Calculated properties

We ran r2SCAN on an O atom (bonded to 2 In and 2 Ga; 2.59 Å from the defect) at an O vacancy (charge +2; the missing O was bonded to 1 In and 2 Ga; nearest metals Ga at 2.2 Å, Ga at 2.3 Å, In at 2.5 Å, Ga at 2.8 Å and Ga at 3.6 Å) in amorphous In-Ga oxide (In:Ga = 1:1) (remark: such values missed their lab check; a learned potential made the glass) and found that its ¹⁷O quadrupolar coupling constant C_Q is -2.82 MHz and its quadrupole asymmetry parameter η is 0.51.
When an O atom (bonded to 1 Ga and 3 Zn; 2.78 Å from the defect) at an O vacancy with one H 3.4 Å away (charge -1; as H on metal; the missing O was bonded to 3 In and 1 Ga; the metals nearest to the vacant site are Ga at 1.5 Å, Zn at 1.9 Å, Ga at 2.2 Å, Zn at 3.2 Å and Ga at 3.3 Å) in amorphous InGaZnO4 is calculated with HSE06 on r2SCAN geometries (remark: such values missed their lab check; a learned potential made the glass; metals trap two of the electrons, and in HSE06 such forms are almost never as stable as charge +1), the ¹⁷O quadrupolar coupling constant C_Q is -3.37 MHz.
When an O atom (bonded to 4 In at 2.17 to 2.30 Å) in amorphous ternary oxide containing indium and zinc in a mole ratio of 5 to 1 (pristine, quenched model 6) is calculated with r2SCAN with semicore states (remark: such values missed their lab check; a learned potential made the glass), the ¹⁷O quadrupolar coupling constant C_Q is 3.45 MHz.
When an O atom (bonded to 4 Ga; 3.04 Å from the defect) at an O vacancy holding one H (charge -1; as H on metal; the missing O was bonded to 2 Ga and 1 Zn; nearest metals Ga at 1.4 Å, Ga at 1.8 Å, Zn at 2.8 Å, Ga at 3.2 Å and Ga at 3.3 Å) in amorphous Ga-Zn oxide (Ga:Zn = 5:1) is calculated with LAK on r2SCAN geometries (remark: such values missed their lab check; a learned potential made the glass; metals trap two of the electrons), the ¹⁷O quadrupolar coupling constant C_Q is 2.32 MHz.
We ran r2SCAN with semicore states on an O atom (bonded to 2 In and 2 Zn at 1.97 to 2.27 Å) in amorphous ternary oxide containing indium and zinc in a mole ratio of 1 to 1 (pristine, quenched model 5) (remark: such values missed their lab check; a learned potential made the glass) and found that its ¹⁷O quadrupolar coupling constant C_Q is 2.29 MHz.
We ran r2SCAN on an O atom (bonded to 3 In and 1 Zn; 2.89 Å from the defect) at interstitial H (charge -1; as H on metal; nearest metals In at 1.8 Å, Ga at 2.4 Å, Ga at 2.9 Å, In at 2.9 Å and Zn at 3.0 Å) in amorphous In-Ga-Zn oxide (In:Ga:Zn = 3:2:1) (remark: such values missed their lab check; a learned potential made the glass; usually not the lowest form at this charge) and found that its ¹⁷O quadrupolar coupling constant C_Q is 4.32 MHz and its quadrupole asymmetry parameter η is 0.15.
When an O atom (bonded to 1 In and 2 Ga; 3.06 Å from the defect) at an O vacancy (charge 0; the missing O was bonded to 2 In, 1 Ga and 1 Zn; nearest metals Zn at 1.6 Å, Ga at 1.7 Å, In at 2.4 Å, In at 2.6 Å and In at 3.5 Å) in amorphous In-Ga-Zn oxide (In:Ga:Zn = 2:3:1) is calculated with r2SCAN (remark: such values missed their lab check; a learned potential made the glass), the ¹⁷O quadrupolar coupling constant C_Q is 4.64 MHz and the quadrupole asymmetry parameter η is 0.32.
When an O atom (bonded to 2 In and 2 Zn at 1.90 to 2.31 Å) in amorphous In-Zn oxide (In:Zn = 1:2) (defect-free, quenched sample 6) is calculated with LAK on r2SCAN geometries (remark: such values missed their lab check; a learned potential made the glass), the ¹⁷O quadrupolar coupling constant C_Q is -2.01 MHz.
We ran LAK on r2SCAN geometries on an O atom (bonded to 1 In and 2 Ga; 3.75 Å from the defect) at an O vacancy (charge 0; the missing O was bonded to 1 In and 2 Ga; nearest metals Ga at 1.3 Å, Ga at 1.8 Å, In at 2.4 Å, Ga at 3.3 Å and Ga at 3.6 Å) in amorphous ternary oxide containing indium and gallium in a mole ratio of 1 to 5 (remark: such values missed their lab check; a learned potential made the glass) and found that its ¹⁷O quadrupolar coupling constant C_Q is 4.20 MHz.
When an O atom (bonded to 1 Ga and 3 Zn; 3.28 Å from the defect) at an O vacancy (charge +2; the missing O was bonded to 1 Ga and 2 Zn; nearest metals Zn at 1.8 Å, Ga at 1.9 Å, Zn at 2.2 Å, Ga at 3.1 Å and Zn at 3.4 Å) in amorphous Ga-Zn oxide (Ga:Zn = 1:2) is calculated with r2SCAN (remark: such values missed their lab check; a learned potential made the glass; includes a lasting rearrangement of the glass), the ¹⁷O quadrupolar coupling constant C_Q is 1.50 MHz and the quadrupole asymmetry parameter η is 0.39.
When an O atom (bonded to 1 Ga and 3 Zn at 1.85 to 2.40 Å) in amorphous Ga-Zn oxide (Ga:Zn = 1:5) (defect-free, quenched sample 5) is calculated with LAK on r2SCAN geometries (remark: such values missed their lab check; a learned potential made the glass), the ¹⁷O quadrupolar coupling constant C_Q is 3.37 MHz.
When an O atom (bonded to 4 Zn; 3.72 Å from the defect) at an O vacancy holding one H (charge +1; as H on metal; the missing O was bonded to 2 Ga and 1 Zn; nearest metals Ga at 1.8 Å, Ga at 1.8 Å, Zn at 2.6 Å, Zn at 3.2 Å and Ga at 3.4 Å) in amorphous mixed oxide of indium, gallium and zinc in the atomic proportions 1:3:6 is calculated with LAK on r2SCAN geometries (remark: such values missed their lab check; a learned potential made the glass), the ¹⁷O quadrupolar coupling constant C_Q is 1.29 MHz.
We ran HSE06 on r2SCAN geometries on an O atom (bonded to 4 In; 3.85 Å from the defect) at an O vacancy holding two H (charge 0; as two H on metals; the missing O was bonded to 1 In and 2 Ga; nearest metals Ga at 2.0 Å, Ga at 2.1 Å, In at 2.4 Å, In at 2.9 Å and Ga at 3.6 Å) in amorphous ternary oxide containing indium and gallium in a mole ratio of 2 to 1 (remark: such values missed their lab check; a learned potential made the glass; the sign means little, as η is near 1) and found that its ¹⁷O quadrupolar coupling constant C_Q is -1.86 MHz.
When an O atom (bonded to 2 In, 1 Ga and 1 Zn at 1.94 to 2.24 Å) in amorphous mixed oxide of indium, gallium and zinc in the atomic proportions 1:3:2 (pristine, quenched model 8) is calculated with r2SCAN with semicore states (remark: such values missed their lab check; a learned potential made the glass), the ¹⁷O quadrupolar coupling constant C_Q is -2.89 MHz.
We ran r2SCAN with semicore states on an O atom (bonded to 3 In at 2.10 to 2.14 Å) in amorphous mixed oxide of indium, gallium and zinc in the atomic proportions 10:1:1 (pristine, quenched model 7) (remark: such values missed their lab check; a learned potential made the glass) and found that its ¹⁷O quadrupolar coupling constant C_Q is 2.77 MHz.
When an O atom (bonded to 1 In and 3 Ga; 3.17 Å from the defect) at interstitial H (charge -1; as a hydroxyl; nearest metals Ga at 2.5 Å, In at 2.7 Å, Ga at 2.8 Å, Ga at 3.0 Å and In at 3.1 Å) in amorphous In-Ga oxide (In:Ga = 1:2) is calculated with HSE06 on r2SCAN geometries (remark: such values missed their lab check; a learned potential made the glass; metals trap two of the electrons, and in HSE06 such forms are almost never as stable as charge +1), the ¹⁷O quadrupolar coupling constant C_Q is 2.68 MHz.
We ran r2SCAN with semicore states on an O atom (bonded to 2 In and 1 Ga at 1.90 to 2.17 Å) in amorphous In-Ga-Zn oxide (In:Ga:Zn = 1:2:1) (defect-free, quenched sample 7) (remark: such values missed their lab check; a learned potential made the glass) and found that its ¹⁷O quadrupolar coupling constant C_Q is 4.98 MHz.
When an O atom (bonded to 1 In and 3 Zn; 2.63 Å from the defect) at an O vacancy holding two H (charge 0; as two H on metals; the missing O was bonded to 3 In and 1 Zn; nearest metals In at 2.0 Å, In at 2.1 Å, Zn at 2.5 Å, In at 2.6 Å and Zn at 3.2 Å) in amorphous mixed oxide of indium, gallium and zinc in the atomic proportions 2:1:3 is calculated with r2SCAN (remark: such values missed their lab check; a learned potential made the glass), the ¹⁷O quadrupolar coupling constant C_Q is 2.18 MHz and the quadrupole asymmetry parameter η is 0.37.
We ran LAK on r2SCAN geometries on an O atom (bonded to 2 Ga and 1 Zn at 1.84 to 1.92 Å) in amorphous ternary oxide containing gallium and zinc in a mole ratio of 1 to 1 (pristine, quenched model 8) (remark: such values missed their lab check; a learned potential made the glass) and found that its ¹⁷O quadrupolar coupling constant C_Q is 5.30 MHz.
We ran LAK on r2SCAN geometries on an O atom (bonded to 3 Ga; 3.69 Å from the defect) (the lower in coupling of 2 such) at interstitial H (charge +1; as a hydroxyl; nearest metals Zn at 2.3 Å, Ga at 2.4 Å, Zn at 2.5 Å, Ga at 2.7 Å and Ga at 3.2 Å) in amorphous ternary oxide containing gallium and zinc in a mole ratio of 2 to 1 (remark: such values missed their lab check; a learned potential made the glass; includes a lasting rearrangement of the glass) and found that its ¹⁷O quadrupolar coupling constant C_Q is 4.66 MHz.
When an O atom (bonded to 4 In; 3.29 Å from the defect) at an O vacancy holding two H (charge +2; as one H on metal and a hydroxyl; the missing O was bonded to 2 In and 2 Zn; nearest metals Zn at 2.2 Å, In at 2.2 Å, Zn at 2.3 Å, In at 2.6 Å and In at 2.9 Å) in amorphous ternary oxide containing indium and zinc in a mole ratio of 2 to 1 is calculated with HSE06 on r2SCAN geometries (remark: such values missed their lab check; a learned potential made the glass; includes a lasting rearrangement of the glass), the ¹⁷O quadrupolar coupling constant C_Q is -1.67 MHz.
We ran LAK on r2SCAN geometries on an O atom (bonded to 3 Ga; 2.86 Å from the defect) at an O vacancy holding one H (charge +1; as H on metal; the missing O was bonded to 2 Ga and 1 Zn; nearest metals Zn at 1.6 Å, Ga at 1.7 Å, Ga at 3.1 Å, Ga at 3.1 Å and Ga at 3.3 Å) in amorphous In-Ga-Zn oxide (In:Ga:Zn = 1:4:1) (remark: such values missed their lab check; a learned potential made the glass) and found that its ¹⁷O quadrupolar coupling constant C_Q is 4.53 MHz.
When an O atom (bonded to 2 In and 1 Ga; 3.95 Å from the defect) at interstitial H (charge -1; as a hydroxyl; nearest metals Ga at 2.3 Å, In at 2.4 Å, Ga at 2.6 Å, In at 2.6 Å and In at 3.4 Å) in amorphous In-Ga oxide (In:Ga = 3:1) is calculated with HSE06 on r2SCAN geometries (remark: such values missed their lab check; a learned potential made the glass; it may ionize in a larger cell; metals trap two of the electrons, and in HSE06 such forms are almost never as stable as charge +1), the ¹⁷O quadrupolar coupling constant C_Q is 4.93 MHz.
We ran LAK on r2SCAN geometries on an O atom (bonded to 3 In and 1 Ga; 3.60 Å from the defect) at interstitial H (charge -1; as a hydroxyl; nearest metals Zn at 2.6 Å, In at 2.6 Å, In at 2.9 Å, In at 2.9 Å and In at 3.0 Å) in amorphous mixed oxide of indium, gallium and zinc in the atomic proportions 2:1:2 (remark: such values missed their lab check; a learned potential made the glass; it may ionize in a larger cell; metals trap two of the electrons, and in HSE06 such forms are almost never as stable as charge +1) and found that its ¹⁷O quadrupolar coupling constant C_Q is 1.86 MHz.